Simulation summary

compound, space group, case, method, dissociative adsorption barrier of gas-phase H₂O (RPBE) [eV], transition-state energy ETS for dissociative adsorption of H₂O with the RPBE functional [eV], "E_ads(dissociated H₂O, adjacent fragments, RPBE) [eV]"
tetragonal ZrAsP, "P4/nmm, no. 129", (001) surface, RPBE, 1.03, 1.03, 0.69